Within N12, LiBa$_{2}$AgAs$_{2}$ [No. 187] is found to have an elastic Debye temperature θ$_{D}$ of 251.9 K.
Within PET-OMat-S (machine-learned potential), Al$_{7}$P$_{6}$Sb [No. 160] is found to have a bulk modulus B of 75 GPa.
Ba$_{2}$BiH [No. 129] was studied in PBEsol, where its hole conductivity effective mass (directional harmonic mean) equals 0.232 m_0, its polycrystalline shear modulus in the Voigt-Reuss-Hill approximation equals 20.47 GPa, its Hill Young's modulus E$_{H}$ equals 50.35 GPa, its c$_{11}$ equals 59.25 GPa and its c$_{12}$ equals 17.55 GPa.
V$_{3}$HgN$_{2}$ [No. 194] was studied in SevenNet-0 (machine-learned potential), where its volume per atom equals 11.7 A^3/atom.
Within PBEsol, Ta$_{4}$V$_{6}$PbSi [No. 164] is found to have an electronic density of states near the Fermi level (within about 0.4 eV) of 1.032 states/eV per atom.
Zn2GeTiP4 [I-4, tetragonal] was studied in PBEsol, where its volume per atom equals 20.2 A^3/atom.
Al7PAs4Sb2 [R3m] was studied in BEEF-vdW, where its speed of sound (shear waves, polycrystal) equals 3.192 km s⁻¹ and its elastic Debye temperature θ$_{D}$ equals 360.3 K.
Within r2SCAN, ordered Sn$_{1.5}$Ge$_{1.5}$Pb [No. 160] is found to have a formation enthalpy of 0.12 eV atom⁻¹.
ZrCr$_{2}$Se$_{8}$ [No. 164] was studied in PBEsol+DMFT, where its max. long-lived d moment (PM state) equals 0.164 μ_B, its maximum equal-time d-shell moment equals 1.945 μ_B and its mass enhancement m*/m equals 1.129.
Within r²SCAN+D3(BJ), ordered GeSSe$_{0.5}$Te$_{0.5}$ [No. 6] (biaxially strained by +1% in the (100) plane) is found to have an a-axis lattice constant of 6.258 angstrom, a b of 3.444 angstrom, a lattice parameter c of 6.450 angstrom, a calculated density of 4.968 g/cc, an average nearest-neighbor distance of 2.463 angstrom and a minimum first-shell distance around Ge of 2.364 angstrom.
Be2Br3I [Cm] was studied in HSE06+D3, where its volume per atom equals 31.2 A^3/atom.
Within WC, Pd2AuTe6 [P-31c] (remark: doubtful: it includes the strain energy of another functional's geometry) is found to have a configurational energy relative to the ordered P$\bar{3}$1m structure containing 67% unlike pairs of 2.456 meV per atom.